{"compound": "N6 Sc3 Ta1 Ti2", "space_group": "#12", "method": "DFT (r2SCAN)", "bulk modulus B_0 [GPa]": 262}
{"compound": "Ba2 Sr5", "space_group": "#12", "method": "DFT (r2SCAN)", "bulk modulus B_0 [GPa]": 10}
{"compound": "Ho1 Ni2 P2", "space_group": "#139", "method": "DFT (r2SCAN)", "bulk modulus B_0 [GPa]": 162}
{"compound": "Al8 Au4 Si1 Sr1", "space_group": "#99", "method": "DFT (r2SCAN)", "bulk modulus B_0 [GPa]": 103}
{"compound": "Ba2 F8 Ga1", "space_group": "#2", "method": "DFT (r2SCAN)", "bulk modulus B_0 [GPa]": 54}
{"compound": "Sr2MnWO6", "space_group": "C2/m", "method": "r2SCAN+U", "bulk modulus B_0 [GPa]": 140}
{"compound": "Cu1 In1 S1 Se1", "space_group": "#24", "method": "DFT (r2SCAN)", "bulk modulus B_0 [GPa]": 67}
{"compound": "alpha-K2Te2", "method": "r2SCAN+rVV10", "bulk modulus B_0 [GPa]": 16}
{"compound": "Ba1 Y4 Zn5", "space_group": "#123", "method": "DFT (r2SCAN)", "bulk modulus B_0 [GPa]": 54}
{"compound": "Bi1 Mn2 O6 Sr1", "space_group": "#8", "method": "r2SCAN+U", "bulk modulus B_0 [GPa]": 142}
{"compound": "La3YO6", "space_group": "R-3", "method": "DFT (r2SCAN)", "bulk modulus B_0 [GPa]": 125}
{"compound": "Ir1 Rh1 Sc1 Si2", "space_group": "#119", "method": "DFT (r2SCAN)", "bulk modulus B_0 [GPa]": 188}